{"compound": "Sn2GeSi5", "space_group": "Cmm2, #35", "method": "r2SCAN", "theoretical band-gap energy [eV]": 0.4}
{"compound": "sodium iodide", "space_group": "Fm-3m, #225", "system": "-3% uniaxial strain along [111]", "method": "PBE+D3", "theoretical band-gap energy [eV]": 3.8, "lab value": "unstrained NaI (Fm-3m): band gap 5.8 eV"}
{"compound": "W2S3Se", "space_group": "P-6m2", "system": "P-6m2 order with 15% unlike pairs", "method": "HSE06@PBE", "theoretical band-gap energy [eV]": 1.3}
{"compound": "RuNbO4", "space_group": "Cmmm", "system": "+2.25% shear strain between [001] and [010]", "method": "PBE", "theoretical band-gap energy [eV]": 0.0}
{"compound": "face-centered cubic gold", "system": "at 16 GPa", "method": "PBEsol", "theoretical band-gap energy [eV]": 0.0, "lab value": "Au (Fm-3m) at ambient pressure: band gap 0 eV (a metal, no gap)"}
{"compound": "NaLiO", "space_group": "P63/mmc", "method": "HSE06@PBE", "theoretical band-gap energy [eV]": 4.5}
{"compound": "AlBiTi2O6", "space_group": "P4/mmm, #123", "system": "at 7.5 GPa", "method": "PBEsol", "theoretical band-gap energy [eV]": 0.0}
{"compound": "chromium(II) selenide", "space_group": "Fm-3m, #225", "system": "at 3 GPa", "method": "PBE", "theoretical band-gap energy [eV]": 0.0}